Cr3Si in Fm-3m, -1.6% [001] uniaxial strain
functional: SevenNet-0 (machine-learned potential)
remark: without LO-TO splitting
highest optical phonon frequency at Γ: 321 cm-1

Ti3Mo3Al2 in Pmm2
functional: HSE06 hybrid DFT
near-Fermi-level density of states (DOS, window half-width ≈ 0.2 eV): 0.949 states/eV per atom

MgAuSb in F-43m
functional: r2SCAN-L
volume per atom: 22.9 Å3/atom

MoPt2Ni in P4/mmm
functional: r2SCAN meta-GGA
crystal density: 15.84 g/cc
average distance from each atom to its closest neighbor: 2.720 Å
lattice parameter a: 3.846 Å
lattice parameter c: 3.861 Å
Pt-site bond length averaged over the 12 nearest neighbours: 2.723 Å

ordered Si0.5Ge0.5 in Imm2, biaxial ε∥ = -1.6%, (001) plane
functional: GFN1-xTB (tight binding)
softest optical mode frequency at q = 0 (negative if unstable): 78.85 cm-1

BeCd2ZnS4 in R3m
functional: PET-OMAD-S+D3(BJ) (machine-learned potential)
formation enthalpy: -0.75 eV/atom

Ba2TlIO6 in R3, keeping the Sr2TlIO6 lattice
functional: GGA-PBEsol
calculated minimum direct band gap: 1.742 eV

BaLaCd2Zn2 in P-3m1, keeping the BaLaAu2Zn2 lattice
functional: HSE06 hybrid DFT
calculated Eg: 0.00 eV

Pb2MnO2Cl2 in I4/mmm
functional: rVV10
formation enthalpy: -1.35 eV/atom

Zr3Au2Cd in P4/mmm
functional: PET-OMat-S (machine-learned potential)
incompressibility: 105 GPa

Ti3S3Se2Te in R3, at 1 GPa
functional: vdW-DF-C09
volume per atom: 20.4 Å3/atom

LaCu2Ag3 in P6/mmm
functional: HSE06 hybrid DFT
volume per atom: 19.6 Å3/atom

Lu2Ni2GeSi in P-6m2
functional: GGA-PBEsol
C33: 118.2 GPa
C44: 76.54 GPa
free-carrier plasma energy averaged over all directions: 5.015 eV
ωp (basal plane): 4.131 eV
c-axis Drude plasma frequency: 6.428 eV
ρ0λ averaged over transport directions: 10.82 10⁻¹⁶ Ω m²

In4SnO8 in C2/m, -0.8% uniaxial strain along [001]
functional: GGA-PBEsol
remark: doubtful: the cell may not be fully relaxed
volume per atom: 14.5 Å3/atom

AuPdSn in Imm2
functional: DFT-LDA
remark: doubtful: it relaxed to a cell whose proportions differ from the given one's by over 8%
volume per atom: 18.6 Å3/atom

Ga4PAsSb2 in R3m, P = 6 GPa
functional: GGA-PBEsol
calculated Eg: 0.00 eV

BiGaSeO6 in P312, keeping the BiGaTeO6 lattice
functional: r2SCAN meta-GGA
average distance from each atom to its closest neighbor: 1.923 Å
Se-site bond length averaged over the 6 nearest neighbours: 1.836 Å

Hf2Ta2C3 in I4/mmm
functional: GGA-PBEsol
near-Fermi-level density of states (DOS, window half-width ≈ 0.2 eV): 0.546 states/eV per atom
polycrystalline shear modulus in the Voigt-Reuss-Hill approximation: 142.1 GPa
Young's modulus (Voigt–Reuss–Hill average): 358.9 GPa
C11: 463.4 GPa
C12: 155.3 GPa
C13: 130.4 GPa

Cs2RbAsF6 in Fm-3m
functional: SOGGA
volume per atom: 20.7 Å3/atom

Rb2AuBi in Cmcm
functional: r2SCAN+SOC
calculated minimum direct band gap: 1.209 eV

Ba3Ti2O7 in Fmm2
functional: GGA-PBEsol
softest optical mode frequency at q = 0 (negative if unstable): 76.46 cm-1
average ε∞: 5.500
n∞ (orientational average): 2.345

GaAl2BP4 in R3m
functional: M05-2X
calculated Eg: 3.89 eV

ZnVGe in P4/nmm
functional: GGA-PBEsol
volume per atom: 14.6 Å3/atom

Ga2AsSb in P3m1, at 4 GPa
functional: r2SCAN meta-GGA
softest optical mode frequency at q = 0 (negative if unstable): 36.16 cm-1